DFT results

At the DD-r2SCAN level, Al at the Hf position adjacent to C at the O position (Al_Hf–C_O) in hafnium zirconate (HfZrO4) (Pc) (an ordered alloy, in its lowest form at each charge) (remark: the pair may not be bound; not checked against measurements) shows a relaxation volume in charge state -3 with the Fermi level at the valence band maximum of 7.8 Å³, a relaxation volume for q = -3, EF at the CBM of 1.4 Å³, a strain derivative of the defect formation energy, dE_f/dε, for biaxial tension in the (001) plane, q = -3, EF at the VBM of -88 meV/% and a strain coefficient of the formation energy for uniaxial stress along [100], tension positive, charge state q = -3, EF = VBM of 39 meV/%.
At the r2SCAN+rVV10 level, a short-circuited V(001)/BaTiO3(001)/V(001) capacitor with a tetragonal P4mm film (16 cation planes thick, ending in TiO2 below and BaO above, bcc V strained to fit the film, abrupt single-domain model, polarized away from the top interface, reached by spontaneous reversal from the opposite polarity, planes counted from the interface that the polarization points away from) (remark: not checked against measurements; the electrode is strained by up to 5.9%) shows a mean QTAIM charge of the cations in cation plane 1 of 1.44 e, a mean QTAIM charge of the cations in cation plane 2 of 2.20 e, a mean QTAIM charge of the cations in cation plane 3 of 1.56 e, a mean QTAIM charge of the cations in cation plane 4 of 2.25 e, a mean QTAIM charge of the cations in cation plane 5 of 1.56 e and a mean QTAIM charge of the cations in cation plane 6 of 2.27 e.
At the B2GP-PLYP-D3(BJ)//ωB97X-D3(BJ) level, the gas-phase dissociative ionization e⁻ + n-Si4H10 → SiH3SiH2SiH2SiH2⁺ (rearranged) + H + 2 e⁻ (parent molecule: tetrasilane) (remark: not checked against measurements) shows a thermochemical reaction threshold ΔE(0 K) of 10.04 eV.
At the rev-vdW-DF2 level, CH2CN* → CHCN* + H* on Co(0001) (remark: not checked against measurements) shows a reaction energy with each species adsorbed separately of 0.15 eV.
At the r2SCAN+rVV10 level, a perovskite SrTiO3/SrHfO3 (111) superlattice (1 and 1 cation planes in turn, stress-free) (remark: not checked against measurements) shows a formation energy relative to 0.5 perovskite SrTiO3 + 0.5 perovskite SrHfO3 of 61.8 meV per formula unit.
At the ωB97M-V//ωB97X-D3(BJ) level, the gas-phase dissociation AsH(iPr)⁻ → As(iPr)⁻ + H (remark: not checked against measurements) shows a ΔE of dissociation at 0 K of 3.09 eV.
According to a collision-limit estimate on ωB97M(2)//PBE0-D3(BJ), the gas-phase reaction Cu(nacnac)(NH3) → Cu(nacnac) + NH3 (nacnac: N,N'-dimethyl-2,4-pentanediiminato) (remark: not checked against measurements) has a log10 of an upper bound on the high-pressure rate constant in s⁻¹ at 200 °C of 8.0, a log10 of an upper bound on the high-pressure rate constant in s⁻¹ at 300 °C of 9.5 and a log10 of an upper bound on the high-pressure rate constant in s⁻¹ at 400 °C of 10.5.
At the DFT (r2SCAN) level, an O atom (bonded to 1 In, 1 Ga and 1 Zn; 3.37 Å from the defect) at interstitial H (charge -1; as H on metal; nearest metals In at 1.8 Å, Ga at 2.7 Å, Zn at 2.8 Å, Ga at 3.1 Å and In at 3.3 Å) in low-density a-InGaZnO4 model with ρ = 4.75 g·cm⁻³ (remark: not checked against measurements; a learned potential made the glass; usually not the lowest form at this charge; without the cell's charged background, about 0.2 eV higher per unit of positive charge; with the core hole its sign may differ) shows an O 1s binding energy shift in the initial-state approximation, relative to the O mean in the pristine film of 0.06 eV and an O 1s BE shift (initial state only, same atom, defective minus pristine) of 0.15 eV.
At the r2SCAN with HSE06 band edges level, Er at the Mg position (Er_Mg) in magnesia (MgO) (with chemical potentials relative to the elements of 0 eV for Er and 0 eV for Mg) (remark: the guest's 4f shell is frozen; not checked against measurements) shows an E_f(q = +1, EF = E_VBM) of -3.71 eV and an energy of defect formation with the Fermi level at the gap centre of -0.44 eV.
According to DLPNO-CCSD(T)/CBS//B3LYP-D4 plus ωB97M-V/SMD solvation, water-induced Si–Si bond scission in the SiH2(OH)-SiH2SiH3 cluster model of silicon in aqueous solution (3 further explicit waters, in pure water, direct path with no adduct) (remark: this method missed its lab check; the change with temperature is unreliable) has a base-10 logarithm of the per-bond Eyring rate (s⁻¹) in neat water at 80 °C of -4.1 and a base-10 logarithm of the per-bond Eyring rate (s⁻¹) in neat water at 160 °C of -2.4.
At the DFT (LDA) level, Ga-doped layered hexagonal Al0.67Sc0.33N (16.7% of cation sites, layers held flat) (clamped to the wurtzite phase's (0001) plane at +3% biaxial strain, one quasi-random Al24Sc16Ga8N48 cell) (remark: not checked against measurements) shows an energy difference from the wurtzite film, E − E_film(wurtzite) of 70.4 meV per formula unit.
According to transition-state theory with Eckart tunneling on PW6B95-D3(BJ)//ωB97X-D3(BJ), the gas-phase oxidative addition Co(CH2CHCH2)(CO)2 + HCl → CoH(CH2CHCH2)Cl(CO)2 (remark: the same calculation in ωB97M-V missed its lab check on rates; may be far slower at low pressure) has a log₁₀ of the rate coefficient in cm³ molecule⁻¹ s⁻¹ at 100 °C in the high-pressure limit of -19.7, a log₁₀ of the rate coefficient in cm³ molecule⁻¹ s⁻¹ at 200 °C in the high-pressure limit of -18.3, a log₁₀ of the rate coefficient in cm³ molecule⁻¹ s⁻¹ at 300 °C in the high-pressure limit of -17.4 and a log₁₀ of the rate coefficient in cm³ molecule⁻¹ s⁻¹ at 400 °C in the high-pressure limit of -16.7.